First-principles data

Task: estimate the GGA-PBEsol result for the (11-20) facet of WC-type vanadium(IV) carbide (7.0-Å-thick slab).
Answer: average nearest-neighbor distance 1.982 Å, slab thickness between the outermost nuclei 5.354 Å and minimum distance between any two atoms 1.888 Å

Q: What does PBE+D3(BJ) give for a sheet of Sb2S3 in R-3m (1 layer)?
A: The average nearest-neighbor distance is 2.705 Å, the thickness excluding van der Waals radii is 6.506 Å and the a is 3.870 Å.

Task: estimate the GGA-PBE result for the (11-20) facet of MgCd3Se2Te2 in P3m1 (4.5-Å-thick slab).
Answer: average nearest-neighbor distance 2.644 Å, slab thickness between the outermost nuclei 3.037 Å and minimum distance between any two atoms 2.522 Å

Task: estimate the GGA-PBE result for a (0001) film of LaCl3 (about 9 Å thick, with F for the outermost Cl).
Answer: average nearest-neighbor distance 2.601 Å, thickness excluding van der Waals radii 9.065 Å and nearest-neighbour distance from a substitution site to the rest of the slab 2.443 Å